DFT results

| compound | case | functional | remark | result |
|---|---|---|---|---|
| amorphous In2O3 | O atom (bonded to 4 In at 2.16 to 2.25 Å), defect-free, quenched sample 3 | r²SCAN with semicore states | such values missed their lab check; a learned potential made the glass | nuclear quadrupole coupling constant C_Q of ¹⁷O -2.54 MHz |
| amorphous In-Ga-Zn-O (In:Ga:Zn = 5:1:3) | O atom (bonded to 2 In and 2 Zn at 1.94 to 2.37 Å), quenched structure 4, no defects | HSE06 on r²SCAN geometries | such values missed their lab check; a learned potential made the glass | nuclear quadrupole coupling constant C_Q of ¹⁷O 2.48 MHz |
| amorphous In-Ga-Zn-O (In:Ga:Zn = 2:1:1) | O atom (bonded to 2 In, 1 Ga and 1 Zn; 2.75 Å from the defect) at interstitial H (charge +1; as a hydroxyl; nearest metals In at 2.6 Å, Ga at 2.6 Å, In at 2.7 Å, Ga at 2.8 Å and In at 2.8 Å) | DFT-r2SCAN | such values missed their lab check; a learned potential made the glass | nuclear quadrupole coupling constant C_Q of ¹⁷O -2.90 MHz; EFG asymmetry parameter η 0.56 |
| amorphous In-Ga-Zn-O (In:Ga:Zn = 1:3:2) | O atom (bonded to 2 Ga and 1 Zn; 3.56 Å from the defect) at an O vacancy holding one H (charge +1; as H on metal; the missing O was bonded to 1 In, 1 Ga and 2 Zn; nearest metals Ga at 1.8 Å, Zn at 1.9 Å, In at 2.4 Å, Zn at 2.6 Å and Ga at 3.6 Å) | DFT-r2SCAN | such values missed their lab check; a learned potential made the glass | nuclear quadrupole coupling constant C_Q of ¹⁷O 5.75 MHz; EFG asymmetry parameter η 0.68 |